Computed values

When C14 WFe2 is calculated with r²SCAN, the bulk modulus is 228 GPa.
We ran r²SCAN on orthorhombic ordered V5Ge1.5Si1.5 (Fmm2, orthorhombic) and found that its bulk modulus is 156 GPa.
When double perovskite barium zinc tungstate is calculated with r²SCAN, the bulk modulus is 142 GPa.
When triclinic Ag4TeSe2 (P1, triclinic) is calculated with r²SCAN, the bulk modulus is 40 GPa.
When hexagonal Ta2MnFe3 (P63/mmc, hexagonal) is calculated with r²SCAN, the bulk modulus is 183 GPa.
We ran r²SCAN on hexagonal HfNiGa (P-62m, hexagonal) and found that its bulk modulus is 163 GPa.
When cubic Cu7Be (Fm-3m, cubic) is calculated with r²SCAN, the bulk modulus is 162 GPa.
We ran r2SCAN+U on Mn2V3O8 (P63) and found that its bulk modulus is 141 GPa.
When triclinic Fe3Ga3Si2 (P-1, triclinic) is calculated with r²SCAN, the bulk modulus is 132 GPa.
When BaLaF5 (C2/c) is calculated with r2SCAN+rVV10, the bulk modulus is 69 GPa.
When cubic ScAu2Al (Fm-3m, cubic) is calculated with r²SCAN, the bulk modulus is 129 GPa.
When orthorhombic Sc6Au5Cd (Cmmm, orthorhombic) is calculated with r²SCAN, the bulk modulus is 106 GPa.